Simulation summary

Task: estimate the BLYP result for the CuO (101) surface in P42/mmc (thickness t = 7.6 Å).
Answer: average DOS within approximately ±0.2 eV of the Fermi level 0.722 states/eV per atom

Task: estimate the r2SCAN result for Si3GeSn2 in Cm.
Answer: average DOS within approximately ±0.2 eV of the Fermi level 0.057 states/eV per atom

Task: estimate the PBE result for the VPtNi (010) surface in Imm2 (thickness t = 3.7 Å).
Answer: average DOS within approximately ±0.2 eV of the Fermi level 2.159 states/eV per atom

Q: What does PBEsol give for the WGe2 (001) surface in I4/mmm (thickness t = 12.3 Å)?
A: The average DOS within approximately ±0.2 eV of the Fermi level is 0.706 states/eV per atom.

Q: What does PBEsol give for the Pd4S (100) surface in P-421c (thickness t = 5.1 Å)?
A: The average DOS within approximately ±0.2 eV of the Fermi level is 1.037 states/eV per atom.

Task: estimate the rev-vdW-DF2 result for an atomically thin sheet of TaMoO4 in Pm (2 monolayers).
Answer: average DOS within approximately ±0.2 eV of the Fermi level 0.311 states/eV per atom

Q: What does PBEsol give for the (010) surface of FeB-type YPt in Pnma (9.0 Å film)?
A: The average DOS within approximately ±0.2 eV of the Fermi level is 0.602 states/eV per atom.

Task: estimate the r2SCAN result for the Co2ZrGa Heusler alloy (110) surface (thickness t = 4.2 Å).
Answer: average DOS within approximately ±0.2 eV of the Fermi level 0.680 states/eV per atom, spin polarization around the Fermi energy -42.73 % and maximum local spin moment 0.837 μ_B

Task: estimate the rev-vdW-DF2 result for the HfMo (010) surface in Cmmm (thickness t = 7.4 Å).
Answer: average DOS within approximately ±0.2 eV of the Fermi level 1.280 states/eV per atom

Q: What does r2SCAN give for the (010) surface of TaAsO in P21/c (8.4 Å film)?
A: The average DOS within approximately ±0.2 eV of the Fermi level is 0.248 states/eV per atom.

Task: estimate the PBEsol result for the (001) surface of CoNiAl2 in P21 (4.6 Å film).
Answer: average DOS within approximately ±0.2 eV of the Fermi level 0.908 states/eV per atom

Task: estimate the PBEsol result for the ordered W0.6Mo0.4 (010) surface in Fmmm (thickness t = 6.7 Å).
Answer: average DOS within approximately ±0.2 eV of the Fermi level 0.959 states/eV per atom

Task: estimate the PBE result for a (001) film of TiSi2 (about 8 Å thick).
Answer: average DOS within approximately ±0.2 eV of the Fermi level 0.747 states/eV per atom

Q: What does PBE give for RuO2 in P42/mnm?
A: The average DOS within approximately ±0.2 eV of the Fermi level is 0.552 states/eV per atom.

Q: What does PBEsol give for a (001) film of NiSi (about 11 Å thick, with Pd for the outermost Ni)?
A: The average DOS within approximately ±0.2 eV of the Fermi level is 0.332 states/eV per atom.

Task: estimate the PBE result for CoZrP2 in P4/nmm.
Answer: average DOS within approximately ±0.2 eV of the Fermi level 0.648 states/eV per atom

Q: What does PBE give for the NiFe (11-20) surface in P-6m2 (thickness t = 6.2 Å)?
A: The average DOS within approximately ±0.2 eV of the Fermi level is 1.010 states/eV per atom and the maximum local spin moment is 3.075 μ_B.

Task: estimate the r2SCAN result for the NiCu5 (010) surface in C2/m (thickness t = 11.3 Å) (remark: doubtful).
Answer: average DOS within approximately ±0.2 eV of the Fermi level 0.383 states/eV per atom

Task: estimate the PW91 result for the Mn2NiAg (110) surface in P4/mmm (thickness t = 8.1 Å) (remark: doubtful).
Answer: average DOS within approximately ±0.2 eV of the Fermi level 0.450 states/eV per atom and spin polarization around the Fermi energy -35.73 %

Task: estimate the LDA result for the (100) surface of GaAl in C2/m (14.2 Å film) (remark: doubtful: the k-mesh, or the interpolation on it, may be too coarse).
Answer: average DOS within approximately ±0.2 eV of the Fermi level 0.320 states/eV per atom

Task: estimate the PBEsol result for the HfZr2NbN4 (11-20) surface in P-6m2 (thickness t = 6.2 Å).
Answer: average DOS within approximately ±0.2 eV of the Fermi level 0.543 states/eV per atom

Task: estimate the LDA result for the MnAu2 (001) surface in I4/mmm (thickness t = 13.0 Å).
Answer: average DOS within approximately ±0.2 eV of the Fermi level 0.506 states/eV per atom, spin polarization around the Fermi energy -41.15 % and maximum local spin moment 3.788 μ_B

Q: What does r2SCAN give for a (001)-oriented film of FeSb2 (roughly 8 angstroms thick)?
A: The average DOS within approximately ±0.2 eV of the Fermi level is 0.465 states/eV per atom, the spin polarization around the Fermi energy is -25.54 % and the maximum local spin moment is 2.783 μ_B.

Task: estimate the PBEsol+D3(BJ) result for the S (11-20) surface in Pm-3m (thickness t = 12.5 Å).
Answer: average DOS within approximately ±0.2 eV of the Fermi level 0.469 states/eV per atom